Calculated properties

[r2SCAN molecular dynamics] aminated monoclinic HfO2(001), with 3.8 bridging NH2 and 3.8 bridging OH per nm², then modified (added HCl: 1.9 per nm²), recoil ejection of Cl from the surface, kick along the outward normal to the Cl atom, which has 2 Cl-Hf bonds to the surface and lies 0.96 Å below the highest atom, 1.06 nm² cell at 0 K, one trajectory after a recoil of 6.975 eV: peak restoring force on Cl = 1.20 eV/Å, Cl height change z − z0 at the peak restoring force = 0.62 Å, angle between the flight direction and the surface normal as the Cl comes clear = 8 °, in-plane kinetic energy of Cl on leaving the surface = 0.06 eV, total kinetic energy of the slab atoms at the moment the Cl comes clear = 0.53 eV, largest slab-atom displacement at the moment the ejected Cl comes clear = 1.81 Å